First-principles data

orthorhombic LaOS (201) on NaCl-type NaI (100) by r2SCAN+rVV10 => work per unit area to separate the interface into two free surfaces 0.41 J m-2, minimum interfacial distance 2.28 Å, dipole-induced potential shift at the interface -0.13 eV
hexagonal Ru (0001) on cubic KZnF<sub>3</sub> (110) by r2SCAN+rVV10 (remark: this method failed a lab check: work of separation) => work per unit area to separate the interface into two free surfaces 0.80 J m-2
hexagonal Nb<sub>4</sub>AlC<sub>3</sub> (0001) on rhombohedral RbDyO<sub>2</sub> (0001) by r2SCAN+rVV10 (remark: this method failed a lab check: work of separation) => work per unit area to separate the interface into two free surfaces 0.42 J m-2
rhombohedral CuAlO<sub>2</sub> (01-12) on hexagonal CdS (10-10) by r2SCAN+rVV10 => work per unit area to separate the interface into two free surfaces 0.52 J m-2, minimum interfacial distance 2.34 Å, dipole-induced potential shift at the interface -0.42 eV